With r²SCAN+rVV10, we obtain for PdTe (P42/m) a density of 8.07 g/cm³, an energy above competing phases of 74 meV/atom, a cohesive energy of 3.78 eV/atom and a states at Fermi level of 0.15 per eV per atom. In the lab, PdTe (P63/mmc) shows a cohesive energy of 626 kJ/mol (heats of formation). In the lab, PdTe (kotulskite, nickeline type, P63/mmc) shows a density of 9.18 g/cm³.

With r²SCAN+rVV10, we obtain for KHg(NO3)Br2 (P63/mmc, No. 194) a density of 4.20 g/cm³ and a cohesive energy of 3.09 eV/atom.

Calculations on KTeF5 (Pbcm, No. 57) with DFT (r2SCAN) yield a density of 3.58 g/cm³, an energy above competing phases of -42 meV/atom and a cohesive energy of 3.64 eV/atom. Experimentally, it has a density of 3.547 g/cm³ (single crystal, 298 K, X-ray density).

Calculations on the barium indium nitride Ba3InN (C2/m, No. 12) with DFT (r2SCAN) yield a density of 4.95 g/cm³, an energy above competing phases of -11 meV/atom, a cohesive energy of 3.26 eV/atom and a states at Fermi level of 0.42 per eV per atom.

Calculations on Fe5Ni2 intermetallic (I4/mmm, No. 139) with DFT (r2SCAN) yield a density of 8.17 g/cm³, an energy above competing phases of 35 meV/atom, a cohesive energy of 4.70 eV/atom and a states at Fermi level of 0.64 per eV per atom.

Calculations on TaPd5 intermetallic (Cmmm, No. 65) with DFT (r2SCAN) yield a density of 13.01 g/cm³, an energy above competing phases of -11 meV/atom, a cohesive energy of 5.14 eV/atom and a states at Fermi level of 0.47 per eV per atom.

Calculations on V4As3 (C2/m) with DFT (PBEsol) yield a density of 7.10 g/cm³, an energy above competing phases of 52 meV/atom and a states at Fermi level of 0.80 per eV per atom.

Calculations on Ba2Pt3 (Cmce) with DFT (r2SCAN) yield a density of 11.32 g/cm³, an energy above competing phases of -28 meV/atom, a cohesive energy of 5.11 eV/atom and a states at Fermi level of 0.26 per eV per atom.

With rev-vdW-DF2, we obtain for 1T-IrTe2 a density of 10.08 g/cm³, an energy above competing phases of 25 meV/atom and a states at Fermi level of 0.61 per eV per atom. Experiment gives it a density of 10.3 g/cm³ (X-ray density).

Calculations on GeW6O18 (Amm2, No. 38) with DFT (r2SCAN) yield a density of 6.65 g/cm³, an energy above competing phases of 50 meV/atom, a cohesive energy of 6.30 eV/atom and a states at Fermi level of 0.18 per eV per atom.

Calculations on PrIrCl (R-3m) with r²SCAN+rVV10 yield a density of 7.96 g/cm³, an energy above competing phases of 48 meV/atom and a states at Fermi level of 0.34 per eV per atom.

With DFT (r2SCAN), we obtain for the bismuth magnesium oxide BiMg2O4 (C2/m, No. 12) a density of 5.95 g/cm³, an energy above competing phases of 139 meV/atom, a cohesive energy of 4.46 eV/atom and a states at Fermi level of 0.07 per eV per atom.

With DFT (r2SCAN), we obtain for LaGeBO5 stillwellite (P31, No. 144) a density of 5.14 g/cm³, an energy above competing phases of 3 meV/atom and a cohesive energy of 6.27 eV/atom.

Calculations on the hafnium titanium nitride HfTi5N5 (Cm, No. 8) with DFT (r2SCAN) yield a density of 6.86 g/cm³, an energy above competing phases of 22 meV/atom, a cohesive energy of 6.71 eV/atom and a states at Fermi level of 0.44 per eV per atom.

Calculations on LuBi15Zr16O56 (R-3m) with DFT (r2SCAN) yield a density of 7.53 g/cm³, an energy above competing phases of 67 meV/atom and a cohesive energy of 5.91 eV/atom.

Calculations on Ta5Ga3B (P63/mcm) with DFT (r2SCAN) yield a density of 13.59 g/cm³, an energy above competing phases of -28 meV/atom, a cohesive energy of 6.55 eV/atom and a states at Fermi level of 0.24 per eV per atom.